DFT results

crystal; symmetry; case; functional; DOS within ~0.4 eV of E_F [states/eV per atom]; spin polarisation in the vicinity of the Fermi level [%]; largest local magnetic moment (spin contribution) [μB]; energy relative to the Pmmm ordering [meV atom⁻¹]
MgFePdPt; Pmma; Pmma order with 100% unlike pairs; PBEsol; 0.683; -60.49; 3.044; -5.151